Calculated properties

[r2SCAN] rhombohedral sodium lithium iridium chloride NaLi2IrCl6 (R3): energy of formation = -1.50 eV/atom
[r2SCAN] tetragonal titanium indium antimonide Ti5In2Sb (I4/mmm): energy of formation = -0.35 eV/atom
[r2SCAN+U+rVV10] triclinic C4H8CoO7 (P-1): energy of formation = -0.92 eV/atom
[r2SCAN] orthorhombic CoCu2 intermetallic (Cmcm): energy of formation = 0.11 eV/atom